formula & symmetry & case & theory & remark & result & observed \\
\hline
Ba3SrTaNbO9 & #156 & - & N12 & - & mean clamped-ion dielectric constant 4.357; directionally averaged long-wavelength refractive index 2.087; birefringence (n_e − n_o) -0.076 & - \\
BaLa2SnO6 & #146 & - & r²SCAN+D3(BJ) & - & mean clamped-ion dielectric constant 4.023; directionally averaged long-wavelength refractive index 2.006; birefringence (n_e − n_o) -0.070 & - \\
K2TiTeO6 & #225 & fixed K2HfTeO6 cell & LDA+U & doubtful & mean clamped-ion dielectric constant 5.504; directionally averaged long-wavelength refractive index 2.346 & - \\
Na2SnCl6 & #162 & - & SG4 & - & mean clamped-ion dielectric constant 3.001; directionally averaged long-wavelength refractive index 1.732 & - \\
Cs3KAu2AsP & #6 & biaxial ε_∥ = -1%, (001) plane & DFT (PBEsol) & doubtful & mean clamped-ion dielectric constant 7.550; directionally averaged long-wavelength refractive index 2.748 & - \\
GaPTe2Se2 & #1 & - & DFT (PBEsol) & doubtful & mean clamped-ion dielectric constant 12.25; directionally averaged long-wavelength refractive index 3.500 & - \\
ordered Ge0.3Si0.7 & #160 & - & DFT (PBEsol) & doubtful & mean clamped-ion dielectric constant 14.36; directionally averaged long-wavelength refractive index 3.789 & - \\
Sc2CS & I-42d & - & DFT (PBEsol) & doubtful & mean clamped-ion dielectric constant 12.67; directionally averaged long-wavelength refractive index 3.559 & - \\
Sr2Ge4Te5S & #12 & - & DFT (PBEsol) & doubtful & mean clamped-ion dielectric constant 25.55; directionally averaged long-wavelength refractive index 5.055 & - \\
K5AgO2Te & #123 & - & DFT (PBEsol) & - & mean clamped-ion dielectric constant 3.438; directionally averaged long-wavelength refractive index 1.854 & - \\
ordered Mg0.5Cd0.5S & #1 & - & DFT (r2SCAN) & - & mean clamped-ion dielectric constant 4.764; directionally averaged long-wavelength refractive index 2.183 & - \\
MgCu2SiSe4 & Pmn21 & -1.2% uniaxial strain along [010] & DFT (PBEsol) & doubtful & mean clamped-ion dielectric constant 8.396; directionally averaged long-wavelength refractive index 2.897 & - \\
Be2Mg2Se3Te & #160 & -1% strain applied along the [1-100] axis & DFT (PBEsol) & doubtful & mean clamped-ion dielectric constant 5.949; directionally averaged long-wavelength refractive index 2.439 & - \\
CaSnO3 & R-3 & - & r²SCAN+D3(BJ)-ATM & - & mean clamped-ion dielectric constant 3.578; directionally averaged long-wavelength refractive index 1.892; birefringence (n_e − n_o) -0.085 & - \\
MgCd2BeSSe3 & #6 & - & DFT (PBEsol) & doubtful & mean clamped-ion dielectric constant 6.409; directionally averaged long-wavelength refractive index 2.532 & - \\
ordered Mg0.2Cd0.8Te & #82 & - & DFT (PBEsol) & doubtful & mean clamped-ion dielectric constant 8.008; directionally averaged long-wavelength refractive index 2.830 & - \\
BaSrPBr & #160 & - & DFT (r2SCAN) & - & mean clamped-ion dielectric constant 4.981; directionally averaged long-wavelength refractive index 2.232 & - \\
Cs2AgAs & #63 & - & DFT (r2SCAN) & - & mean clamped-ion dielectric constant 6.167; directionally averaged long-wavelength refractive index 2.483 & - \\
ZrN2O6F2 & P-3m1 & - & AK13 & - & mean clamped-ion dielectric constant 3.237; directionally averaged long-wavelength refractive index 1.799; birefringence (n_e − n_o) -0.190 & - \\
Rb2NbSeI2Br3 & Fmm2 & - & r²SCAN+D3(BJ)-ATM & doubtful & mean clamped-ion dielectric constant 4.244; directionally averaged long-wavelength refractive index 2.060 & - \\
Mg6TeS5 & Pm & - & EV93 & - & mean clamped-ion dielectric constant 3.985; directionally averaged long-wavelength refractive index 1.996 & - \\
Cd2PbSe2S2 & #42 & - & DFT (r2SCAN) & doubtful & mean clamped-ion dielectric constant 7.494; directionally averaged long-wavelength refractive index 2.737 & - \\
Cs4H3Br & #47 & - & r²SCAN+D4 & - & mean clamped-ion dielectric constant 2.697; directionally averaged long-wavelength refractive index 1.642 & - \\
CsCuCdTe2 & #67 & - & AK13 & - & mean clamped-ion dielectric constant 4.832; directionally averaged long-wavelength refractive index 2.198 & - \\
Zr5SiN8 & #166 & - & DFT (PBEsol) & doubtful & mean clamped-ion dielectric constant 10.39; directionally averaged long-wavelength refractive index 3.224 & - \\
CdSiO3 & #148 & - & AK13 & - & mean clamped-ion dielectric constant 3.572; directionally averaged long-wavelength refractive index 1.890; birefringence (n_e − n_o) 0.102 & CdSiO3 (orthorhombic): refractive index = 1.739 (at 589 nm) \\
R-Nb2O5 & - & uniaxial strain ∥ [001]: -3%, transverse dimensions constant & DFT (r2SCAN) & - & mean clamped-ion dielectric constant 5.061; directionally averaged long-wavelength refractive index 2.250 & unstrained Nb2O5 (B, C2/c): refractive index = 2.64 (at 632.8 nm) \\
MgBiAsO4 & #8 & - & DFT (r2SCAN) & - & mean clamped-ion dielectric constant 4.404; directionally averaged long-wavelength refractive index 2.099 & - \\
Y2TeSeF2 & #12 & - & r²SCAN+D3(BJ)-ATM & doubtful & mean clamped-ion dielectric constant 5.813; directionally averaged long-wavelength refractive index 2.411 & - \\
CsKCd2Cl4Br2 & #139 & - & DFT (PBEsol) & doubtful & mean clamped-ion dielectric constant 3.689; directionally averaged long-wavelength refractive index 1.921; birefringence (n_e − n_o) 0.066 & - \\
LiHg2AlSe4 & #82 & biaxial ε_∥ = +3%, (110) plane & DFT (PBEsol) & doubtful & mean clamped-ion dielectric constant 8.148; directionally averaged long-wavelength refractive index 2.854 & - \\
CsRbMg3SiAs4 & P2 & +3% shear strain between [010] and [100] & DFT (PBEsol) & doubtful & mean clamped-ion dielectric constant 7.554; directionally averaged long-wavelength refractive index 2.748 & - \\